Relaxed structures from a DFT study of Y in place of Hf at the 180° domain wall on (010) in polar orthorhombic (Pca21) Hf0.5Zr0.5O2

They can include metastable forms and reference structures, such as a clean host or a free molecule. Learned potentials proposed many of the starting structures, and made any amorphous part.

The defect with the wall at one place (Hf35O144YZr36, charge -1), relaxed in r2SCAN+rVV10:
216
Lattice="5.0963 5.1984 0 -5.0963 5.1984 0 -0.0008 0.0003 45.0841" pbc="T T T"
O 1.232 3.756 0.009
O -1.296 4.048 0.022
O 3.8 4.048 0.022
O -3.886 6.265 0.019
O 1.21 6.265 0.019
O 1.232 8.954 0.009
Hf 0.001 2.532 1.192
Zr -2.512 5.291 1.212
Zr 2.585 5.291 1.212
Hf 0.001 7.73 1.192
O 1.751 1.935 2.208
O -0.792 5.991 2.244
O 4.304 5.991 2.244
O 1.751 7.134 2.208
O -0.881 3.424 2.78
O -3.43 4.503 2.826
O 1.666 4.503 2.826
O -0.881 8.622 2.78
Zr -2.618 2.771 3.85
Zr 2.479 2.771 3.85
Hf -0.071 5.077 3.867
Hf -0.071 10.276 3.867
O -1.318 1.427 4.837
O -3.882 6.425 4.833
O 1.215 6.425 4.833
O -1.318 6.626 4.837
O 1.215 3.836 5.215
O -1.315 4.015 5.213
O 3.781 4.014 5.213
O 1.215 9.034 5.215
Hf -0.055 2.464 6.185
Zr -2.602 5.382 6.192
Zr 2.494 5.382 6.192
Hf -0.055 7.663 6.185
O 1.788 1.964 7.148
O 1.788 7.162 7.148
O -0.749 5.928 7.174
O 4.348 5.928 7.174
O -0.762 3.332 7.864
O -3.32 4.56 7.89
O 1.776 4.56 7.89
O -0.762 8.53 7.864
Zr -2.618 2.786 8.859
Zr 2.479 2.786 8.859
Hf -0.07 5.057 8.866
Hf -0.07 10.255 8.866
O 1.204 1.247 9.801
O -1.329 1.4 9.804
O 1.204 6.446 9.802
O -1.329 6.599 9.804
O 1.198 3.849 10.218
O -1.334 3.998 10.216
O 3.762 3.997 10.217
O 1.198 9.047 10.219
Hf -0.07 2.454 11.172
Zr -2.618 5.386 11.181
Zr 2.479 5.386 11.182
Hf -0.07 7.653 11.173
O 1.787 1.968 12.121
O -0.751 5.918 12.148
O 4.347 5.917 12.147
O 1.787 7.166 12.122
O -0.762 3.323 12.852
O -3.322 4.562 12.878
O 1.775 4.561 12.878
O -0.76 8.521 12.853
Zr -2.63 2.786 13.851
Zr 2.467 2.784 13.851
Hf -0.082 5.051 13.856
Hf -0.082 10.251 13.857
O 1.195 1.247 14.778
O -1.34 1.396 14.778
O 1.193 6.445 14.779
O -1.339 6.593 14.785
O 1.182 3.848 15.2
O -1.351 3.993 15.197
O 3.745 3.99 15.196
O 1.182 9.048 15.204
Hf -0.084 2.45 16.161
Zr -2.631 5.384 16.174
Zr 2.467 5.383 16.17
Hf -0.083 7.648 16.161
O 1.774 1.968 17.1
O -0.763 5.915 17.133
O 4.346 5.904 17.111
O 1.778 7.166 17.096
O -0.782 3.325 17.827
O -0.774 8.518 17.832
O -3.335 4.567 17.869
O 1.754 4.559 17.857
Zr -2.657 2.784 18.839
Zr 2.451 2.783 18.84
Hf -0.098 5.041 18.847
Hf -0.104 10.251 18.846
O 3.728 6.587 19.706
O 1.171 1.252 19.776
O 1.17 6.448 19.758
O -1.365 6.582 19.771
O 1.168 3.835 20.183
O -1.365 3.969 20.188
O 3.721 3.988 20.165
O 1.161 9.049 20.202
Hf -0.11 2.433 21.14
Zr -2.634 5.375 21.161
Zr 2.435 5.387 21.157
Hf -0.108 7.643 21.155
O 4.201 5.961 22.044
O -0.767 5.878 22.105
O 1.7 7.136 22.139
O 1.676 1.877 22.179
O -0.856 8.462 22.788
O -0.711 3.275 22.869
O -3.165 4.497 22.855
O 1.767 4.532 22.858
Zr -2.58 2.751 23.832
Zr 2.484 2.771 23.848
Hf -0.061 5.054 23.821
Y -0.025 10.3 23.808
O 1.228 6.401 24.846
O -1.279 6.591 24.827
O -1.331 1.466 24.955
O -3.801 6.48 24.974
O 1.179 3.816 25.181
O 3.717 3.975 25.238
O -1.315 4.057 25.169
O 1.26 8.942 25.226
Hf -0.06 2.501 26.207
Zr -2.604 5.323 26.204
Zr 2.471 5.348 26.186
Hf -0.085 7.685 26.155
O -1.125 6.19 27.42
O 1.406 6.906 27.403
O 1.381 1.696 27.488
O 3.955 6.179 27.462
O -0.891 3.54 27.707
O 1.667 4.368 27.736
O -0.832 8.708 27.738
O -3.405 4.386 27.773
Zr -2.445 2.634 28.763
Hf -5.003 5.195 28.788
Hf 0.079 5.184 28.783
Zr -2.418 7.852 28.765
O 1.334 3.654 30.011
O -1.195 4.15 30.033
O 3.897 4.16 30.04
O 1.334 8.844 30.026
O -1.315 1.488 30.114
O 1.222 6.319 30.102
O -1.306 6.675 30.096
O -3.885 6.315 30.156
Hf -0.012 2.69 31.216
Zr -2.589 5.087 31.231
Zr 2.504 5.101 31.227
Hf -0.022 7.892 31.217
O -1.771 3.279 32.259
O -4.327 4.415 32.298
O 0.768 4.421 32.287
O -1.779 8.476 32.253
O 0.804 7.005 32.849
O 0.792 1.816 32.869
O -1.742 5.891 32.893
O 3.352 5.886 32.897
Hf 0.02 0.132 33.892
Hf 0.019 5.328 33.888
Zr -2.532 7.636 33.873
Zr 2.566 7.635 33.871
O 1.277 3.784 34.892
O -1.254 3.976 34.889
O 3.841 3.975 34.889
O 1.278 8.979 34.895
O -1.279 1.374 35.273
O -3.841 6.386 35.274
O 1.253 6.385 35.267
O -1.278 6.572 35.269
Hf 0.005 2.738 36.211
Zr -2.544 5.023 36.216
Zr 2.551 5.025 36.215
Hf 0.004 7.936 36.211
O -1.822 3.253 37.217
O 0.715 4.458 37.242
O -1.823 8.451 37.216
O 0.715 9.656 37.243
O 0.69 1.869 37.915
O -1.846 5.843 37.939
O 3.249 5.842 37.939
O 0.691 7.066 37.913
Hf -0.016 0.136 38.889
Hf -0.016 5.335 38.889
Zr -2.565 7.621 38.88
Zr 2.531 7.62 38.88
O 1.251 3.783 39.892
O -1.28 3.97 39.889
O 3.817 3.97 39.889
O 1.251 8.981 39.892
O -1.295 1.385 40.261
O -3.859 6.365 40.257
O 1.237 6.365 40.257
O -1.295 6.583 40.26
Hf 0 2.721 41.211
Zr -2.549 5.032 41.227
Zr 2.547 5.032 41.227
Hf 0 7.92 41.211
O -1.701 3.322 42.295
O -4.249 4.346 42.345
O 0.847 4.346 42.345
O -1.701 8.521 42.294
O 0.716 1.792 42.839
O 0.716 6.99 42.839
O -1.828 5.878 42.878
O 3.268 5.878 42.879
Zr 2.413 2.518 43.855
Hf -0.095 5.262 43.881
Hf 5.001 5.262 43.881
Zr 2.413 7.717 43.855
O -1.323 1.54 45.071
O -1.323 6.738 45.071
